Within r²SCAN with HSE06 band edges, Va(In) in tetragonal ZnIn2SnP4 (I-42m) is found to have a unpaired electrons (charge +1) of 0.00, a unpaired electrons (charge 0) of 1, a unpaired electrons (charge -1) of 0.00 and a unpaired electrons (charge -3) of 0.00.